compound; space group; system; method; mean separation ⟨d⟩ between gallium and its 6 closest neighbors [Å]
Ga1 Ge1 Ni4 Sr2; Pmm2, No. 25; 1/1 superlattice; DFT (r2SCAN); 2.404
Al2 Co1 Fe2 Ga2; Fmmm, No. 69; 1/1 superlattice; DFT (r2SCAN); 2.439